Calculated properties

The (10-11) facet of In2Se6Ta3 (R32) (film thickness 5.0 Å) was studied in DFT-r2SCAN (remark: doubtful), where its WF equals 4.37 eV.

Within WC, SrBiAsS6 (P312) is found to have a mean atomic volume of 25.6 A^3/atom.